DFT results

r2SCAN+rVV10 predicts that a film of Na(110) on Ta-terminated Ta₂N(0001) has a W_sep of 1.63 J m⁻², a min(W_sep, 2γ_metal) of 0.526 J m⁻², a contact angle of 0 degrees and an interface distance d_int of 2.82 Å. HSE06 with r2SCAN's spin-orbit shift gives a vertical PbI₂/PdS₂ heterostructure of monolayers a computed energy gap of PdS₂ of 2.21 eV and a computed energy gap of PbI₂ of 2.54 eV. r2SCAN+rVV10 gives Im-3m Cr(110) on Im-3m V(110), fit 2 a W_sep of 5.97 J m⁻², a minimum distance across the interface d_min of 2.57 Å and a work function of Cr minus that of V of -0.251 eV. r2SCAN+rVV10 gives LaSb(100) (Fm3̄m) on top of GdSb(100) (Fm3̄m) a W_sep of 1.42 J m⁻², a minimum distance across the interface d_min of 3.18 Å and a work function of LaSb minus that of GdSb of -0.363 eV. r2SCAN+rVV10 predicts that a film of Pt(111) on baddeleyite-structured HfO₂(1̄11) (remark: this method failed a lab check: a work of adhesion's change between two substrates) has a W_sep of 1.26 J m⁻², a min(W_sep, 2γ_metal) of 1.26 J m⁻² and a contact angle of 114 degrees. r2SCAN+rVV10 gives Sc₂O₃(110) (Ia3̄) on top of SiC₂N₄(110) (Pn3̄m), coincidence cell 2 a W_sep of 0.246 J m⁻². r2SCAN+rVV10 with HSE06 band edges predicts that a vertical ZrNCl/phosphorene heterostructure of monolayers has a conduction-band edge of ZrNCl above that of phosphorene of -0.699 eV. r2SCAN+rVV10 with HSE06 band edges predicts that Fm-3m CdO(100) on P3221 SiO2(10-11), fit 2 has a valence-band edge of CdO above that of SiO₂ of 1.53 eV and a conduction-band edge of CdO above that of SiO₂ of -5.45 eV.